DFT results

r²SCAN+D3(BJ) gives C8 Si7 Sn1 (No. 156) a CBM effective mass of 0.39 mₑ.
r2SCAN predicts that D022 niobium trialuminide has a mean density of states in a window of roughly ±0.2 eV centred on E<sub>F</sub> of 0.114 states/eV per atom.
PBE+D3(BJ) predicts that Hf1 Pt1 S4 (No. 10) (-2% uniaxial deformation along [100]) has a volume per atom of 19.4 Å³ per atom.
PBE predicts that Al1 Ga1 O3 (No. 155) has an isotropic shear modulus μ (Hill approximation) of 111.0 GPa, a Young's modulus (Voigt–Reuss–Hill average) of 284.1 GPa, an elastic tensor component C<sub>11</sub> of 395.5 GPa, an elastic tensor component C<sub>12</sub> of 159.4 GPa and an elastic tensor component C<sub>13</sub> of 112.8 GPa.